Computed values

Task: estimate the HSE06-D3//r2SCAN+rVV10 result for SO2-adsorbed α-quartz SiO2 (0001) surface, 9.7 geminal silanol groups/nm² (associative (non-dissociative) adsorption at 0.70 nm⁻²) (remark: the same calculation in r2SCAN+rVV10 missed its lab check).
Answer: E_ads (negative for stable adsorption) -0.35 eV

Q: What does rev-vdW-DF2//r2SCAN+rVV10 give for atomic Cl adsorbed on Si(100)-(2×1), with one H on each dimer atom (adsorbate density 0.85 nm^-2) (remark: not checked against measurements; a bond of the surface opens)?
A: The E_ads (negative for stable adsorption) is -2.01 eV and the energy of adsorption from half an isolated Cl2 molecule is -0.60 eV.

Task: estimate the rev-vdW-DF2//r2SCAN+rVV10 result for HI adsorbate on a fluorinated α-Al2O3(0001) slab, 15.3 bridging F atoms/nm² (associative (non-dissociative) adsorption at 0.73 nm⁻²) (remark: not checked against measurements).
Answer: E_ads (negative for stable adsorption) -0.14 eV

Q: What does RPBE-D3//r2SCAN+rVV10 give for WCl5 precursor or reactant on a fluorinated monoclinic HfO2(-111) surface with 18.3 fluorine atoms per nm² (associative (non-dissociative) adsorption at 0.76 nm⁻²) (remark: not checked against measurements; the surface is metastable, as it has a lower form; a bond of the surface opens)?
A: The E_ads (negative for stable adsorption) is -1.07 eV.